DFT results

underdense amorphous InGaZnO4 of density 4.75 g/cm³, Zn atom (bonded to 3 O and 1 H; to 4 O without the defect; 1.94 Å from the defect) at an O vacancy holding one H (charge +1; as H on metal; the missing O was bonded to 1 Ga and 2 Zn; nearest metals Ga at 1.8 Å, Zn at 2.1 Å, Zn at 2.8 Å, In at 3.1 Å and Ga at 3.7 Å) by LAK on r²SCAN geometries (remark: such values missed their lab check; a learned potential made the glass) -> quadrupole coupling C_Q of ⁶⁷Zn 33.2 MHz